Calculated properties

gas-phase oxidative addition NbHCp2 + NH3 → NbH2(NH2)Cp2 / transition-state theory with Eckart tunneling on PBE0-D3(BJ)//ωB97X-D3(BJ) (remark: the same calculation in ωB97M-V missed its lab check on rates; needs a change of spin, so may be far slower; another path, which needs no crossing of spins, may set the rate; may be far slower at low pressure) / log10 k$_{HPL}$ (singlet pathway, T = 100 °C, k in cm³/molecule/s): -20.8 / log10 k$_{HPL}$ (singlet pathway, T = 200 °C, k in cm³/molecule/s): -19.4 / log10 k$_{HPL}$ (singlet pathway, T = 300 °C, k in cm³/molecule/s): -18.4 / log10 k$_{HPL}$ (singlet pathway, T = 400 °C, k in cm³/molecule/s): -17.7
amorphous oxide of In and Ga in the atomic ratio 2:1, O atom (bonded to 3 In and 1 Ga; 3.24 Å from the defect) at an O vacancy (charge +2; the missing O was bonded to 2 In and 1 Ga; nearest metals Ga at 2.0 Å, In at 2.3 Å, In at 2.5 Å, Ga at 2.7 Å and In at 3.0 Å) / LAK on r²SCAN geometries (remark: such values missed their lab check; a learned potential made the glass) / nuclear quadrupole coupling constant C_Q of ¹⁷O: 1.50 MHz
InGaZnO$_{4}$ in the amorphous phase, O atom (bonded to 1 In, 1 Ga and 2 Zn; 3.69 Å from the defect) at interstitial H (charge +1; as a hydroxyl; nearest metals Ga at 2.5 Å, Ga at 2.5 Å, In at 2.8 Å, In at 2.8 Å and Ga at 3.2 Å) / r²SCAN (remark: not checked against measurements; a learned potential made the glass; includes a lasting rearrangement of the glass; without the cell's charged background, about 0.2 eV higher per unit of positive charge; with the core hole its sign may differ) / initial-state chemical shift of the O 1s binding energy from its mean in the defect-free film: 0.15 eV / initial-state contribution to the O 1s binding energy shift, referenced to the same atom with no defect present: 0.11 eV
baddeleyite-type HfO$_{2}$, substitutional Sr impurity at the Hf site, charge -1, spin 1/2, about C1 symmetry, nucleus: O with 2 Hf at 2.02 to 2.09 Å, 1 O at 2.09 Å and 1 Sr at 2.38 Å, with the most spin / HSE06 (remark: this charge is never the stable one) / ¹⁷O principal hyperfine coupling constant (smallest in magnitude): 36.9 MHz / principal component of A(¹⁷O) with the second-largest magnitude: 38.7 MHz / ¹⁷O principal hyperfine coupling constant (largest in magnitude): -236 MHz / core-polarization contribution to the ¹⁷O isotropic hyperfine coupling constant: 78.5 MHz
amorphous SiO$_{2}$ surface with OH at an areal density of 4.1 nm⁻², Si atom (in a molecule with no bond to the surface; bonded to F and 3 C) of intact adsorbed SiMe3F, adsorbate coverage of 0.69 per nm² / r²SCAN ΔSCF on r²SCAN+rVV10 geometries (remark: its lab check passed, but had no case like this; one small patch, and a learned potential made the glass; the surface is metastable, as it has a lower form) / E$_{B}$(Si 2p3/2) (adsorbate-free surface E$_{vac}$ = 0, calibrated to one experimental line): 106.59 eV / Si 2p3/2 BE shift from the substrate signal: -2.27 eV / initial-state term of ΔE$_{B}$(Si 2p3/2) relative to the substrate line: -2.17 eV / final-state component of the Si 2p3/2 CLS (referenced to the substrate line): -0.10 eV
amorphous In-Zn oxide (In:Zn = 1:2), O atom (bonded to 1 In and 3 Zn; 2.60 Å from the defect) at interstitial H (charge -1; as a hydroxyl; nearest metals Zn at 2.5 Å, Zn at 2.7 Å, In at 2.8 Å, Zn at 2.8 Å and In at 3.1 Å) / LAK on r²SCAN geometries (remark: such values missed their lab check; a learned potential made the glass; it may ionize in a larger cell; metals trap two of the electrons, and in HSE06 such forms are almost never as stable as charge +1; includes a lasting rearrangement of the glass) / nuclear quadrupole coupling constant C_Q of ¹⁷O: 4.11 MHz
CuAl$_{2}$ in #140, randomly distributed Hf_Al substitutional defects, 2.9 defects per 100 lattice sites, i.e. 4% of the Al sublattice / PBEsol (remark: many defects may have changed form on relaxing) / g(E$_{F}$), electronic density of states per atom at the Fermi level: 0.34 states/(eV atom)
MoCl4 adsorbed on Si-terminated Mo3Si(110) precovered with 7.4 CH3 per nm², 1.35 nm² cell / optB88-vdW//rev-vdW-DF2 (remark: the same calculation in rev-vdW-DF2 missed its lab check on clean surfaces; it may split as it lands; the layer has a lower arrangement that the search missed; it binds differently on the clean surface) / change in adsorbate binding energy from the clean surface (positive = weakened, negative = strengthened): 2.72 eV